{"compound": "otherwise H-covered Si(110)", "system": "band of the symmetric Si-Cl stretch of Cl bonded to Si (mixed with the Si-Si stretch of SiH bonded to two Cl and Si; one mode per cell) at the reacting site after the step SiHCl3(g) → SiHCl2* + Cl* (at two bonded surface atoms (bare Si and bare Si)), 1.3 nm² cell", "method": "rev-vdW-DF2", "remark": "not checked against measurements; the product may have lower forms", "IR intensity per cell with the field normal to the surface [km/mol]": 31}
{"compound": "α-cristobalite SiO₂(101) slab bearing 4.9 single silanols (≡Si-OH) per square nanometer of surface", "system": "band of the Si-O stretch of O bonded to Hf and Si (mixed with the antisymmetric Hf-O stretch of O bonded to Hf and Si; the lower in wavenumber of 2 such; one mode per cell) at the reacting site after the step Hf-O-H* + SiCl4 → Hf-O-SiCl3* + HCl (earlier: HfCl4 binds at O-H and loses Cl as HCl, then H2O replaces the grafted group's Cl with OH, releasing HCl (three times)), 1.6 nm² per periodic cell", "method": "r2SCAN+rVV10", "remark": "not checked against measurements; the product may have lower forms", "IR intensity per cell with the field normal to the surface [km/mol]": 240}